ZnS (F-43m), in tension along [100], other stresses relaxed / r2SCAN (remark: past the first instability in r2SCAN) / minimum Zn–S distance at maximum stress among atoms that are neighbors in the unstrained crystal: 2.67 Å / length of the longest original Zn–S bond at the stress maximum: 2.67 Å